r²SCAN run on Ti₃CoZn₂(101) slab in P4/mmm, No. 123, 11.5 Å film (remark: doubtful) finished: work function = 3.73 eV
r2SCAN+D3(BJ)-ATM+SOC run on YScInN3 in C2, neutral In vacancy (site 2 of 2), 48-atom cell, from the pure elements (remark: doubtful: it includes the strain energy of another functional's geometry) finished: formation energy = 5.48 eV
PET-OMat-S (machine-learned potential) run on Ca₆AuSb₂ in P6̄2m, No. 189 finished: elastic constant C44 = 23.95 GPa, Poisson's ratio (Hill average) = 0.251, longitudinal speed of sound in a polycrystal = 3.975 km/s, transverse speed of sound in a polycrystal = 2.292 km/s, elastic Debye temperature = 241.5 K
LDA run on Mg6GaAl in P4/mmm (remark: doubtful) finished: density of states within about 0.4 eV of the Fermi level = 0.374 states/eV per atom
LDA run on ScSbSe₃ in R3m, No. 160, freestanding sheet, 1 layer finished: formation energy = -0.93 eV per atom
PBEsol run on Hf3Zr4N7 in R3, Se substituting for N (site 2 of 3), 1 in 14 (remark: doubtful) finished: substitution energy = 4.39 eV
HISS run on Na₃CoO₂(100) slab in P4₂/mnm, No. 136, 13.9 Å film finished: electron affinity = 1.52 eV
HSE06+BSE run on MgO₃ in Aea2, No. 41 finished: binding energy of the lowest direct exciton = 2.703 eV, refractive index at 589 nm with excitons = 1.759
SOGGA run on Pd8AgZn2 in C2/m, neutral H interstitial, 33-atom cell, from the pure elements (remark: doubtful: it includes the strain energy of another functional's geometry) finished: formation energy = -0.44 eV
HLE17 run on Cr₂Ag₂SbS₆ in C2/m, No. 12 finished: largest spin moment on one atom = 3.265 μB
PBEsol run on ScAsTe in P4/nmm, No. 129, neutral interstitial Sc (Scᵢ), 24-atom cell, from the pure elements (remark: doubtful) finished: formation energy = 0.30 eV
r²SCAN run on B2 YbZn in Pm3̄m, No. 221, Al substitutional on Zn (Al_Zn), 1 in 16 finished: substitution energy = 0.00 eV
PBEsol run on FeIr₂Pt, (100) slab, about 8 Å thick finished: work function = 5.32 eV
PBEsol run on Au₅Ag₄Ge(101) slab in P4/mmm, No. 123, 5.7 Å film finished: work function = 4.84 eV
PBEsol run on MoPt₂Si₃ in Pmc2₁, No. 26, Pd substitutional on Pt (Pd_Pt) (10-fold site), 1 in 8 finished: density of states within about 0.4 eV of the Fermi level = 0.215 states/eV per atom
PBEsol run on Sr₂SnP₂ in Cmc2₁, No. 36 finished: hole mass (harmonic mean over directions) = 0.293 m_e
r²SCAN run on V2Pd in Fd-3m finished: lattice constant a = 6.891 Å
PBEsol run on stannite-type Cu₂CdGeTe₄, Zn substitutional on Cu (Zn_Cu), 1 in 8 finished: substitution energy = -0.16 eV
PBEsol run on B2 IrAl in Pm-3m, Pd substituting for Al, 1 in 16 finished: substitution energy = 2.22 eV
r²SCAN run on AuAg2In in I-4m2, Cd substituting for In, 1 in 8 (remark: doubtful: the k-mesh, or the interpolation on it, may be too coarse) finished: lattice constant a = 4.199 Å, lattice constant c = 8.300 Å
PBEsol run on Nb₃SiN(110) slab in Cmcm, No. 63, 6.3 Å film finished: density of states within about 0.2 eV of the Fermi level = 0.719 states/eV per atom
r2SCAN+rVV10 run on Cu₂HgIn₂S₅ in Cm, No. 8 finished: formation energy = -0.60 eV per atom
r²SCAN run on Al₄Zr₃O₁₂ in R3̄, No. 148 (remark: doubtful) finished: hole mass (harmonic mean over directions) = 1.425 m_e
LDA run on VMo₂CrN₄(112̄0) slab in P6̄m2, No. 187, 4.1 Å film finished: work function = 4.58 eV
PBEsol run on La₂Rh₂In₃(100) slab in C2/m, No. 12, 14.1 Å film finished: work function = 3.35 eV
HSE06 run on BaCa₄TeSe₄ in C2/m, No. 12 finished: density = 4.179 g/cm³, mean distance to the nearest neighbour = 3.017 Å, lattice constant a = 14.51 Å, lattice constant b = 4.357 Å, lattice constant c = 10.70 Å, β of the conventional cell = 119.5 °
r2SCAN+SOC run on La₂Rh₄AuAs₃ in P4̄m2, No. 115, neutral Rh monovacancy (V_Rh) (site 2 of 3), 30-atom cell finished: density of states within about 0.4 eV of the Fermi level = 0.546 states/eV per atom
r²SCAN run on RbCuCl₃ in C2/c, No. 15, neutral Li in an interstitial position (Liᵢ), 40-atom cell finished: net spin moment of the cell = 7 μB, largest spin moment on one atom = 0.576 μB
PBEsol+DMFT run on RuCo₂Ni₂Al₅ in Amm2, No. 38 finished: calculated band gap = 0.00 eV
HSE06 run on Sc₃Ir₂In₃ in P6̄2m, No. 189, neutral Sc antisite on the Ir site (Sc_Ir), 24-atom cell, from the pure elements (remark: doubtful: it includes the strain energy of another functional's geometry) finished: formation energy = 2.32 eV
HISS run on HfZrSe₂Te₂ in P3m1, No. 156, neutral Te antisite on the Se site (Te_Se) (site 2 of 4), 48-atom cell finished: density of states within about 0.4 eV of the Fermi level = 0.109 states/eV per atom
r²SCAN run on MgLaCoAl₂ in P4/mmm, No. 123 finished: density of states within about 0.4 eV of the Fermi level = 0.371 states/eV per atom